First-principles data

Ti2Ge3C5 in R3m by r²SCAN → mass density 5.003 g/cc, average nearest-neighbor distance 1.994 Å, cell parameter a 3.270 Å, length of lattice vector c 40.18 Å, average nearest-neighbor distance at the 4-coordinate Ge site 1.994 Å